DFT results

monoclinic In2NbVO8 (P2) by CHGNet 0.3.0 (machine-learned potential) => Hill shear modulus 28.57 GPa, E_VRH 79.58 GPa, VRH Poisson's ratio 0.393, vL (polycrystal) 5.306 km s⁻¹, polycrystalline shear wave velocity 2.232 km s⁻¹, Debye characteristic temperature from elastic data 327.3 K
Pb5STe4 (R-3m), +0.75% biaxial strain in the (11-20) plane by DFT-PBEsol => atomic volume 32.0 A^3/atom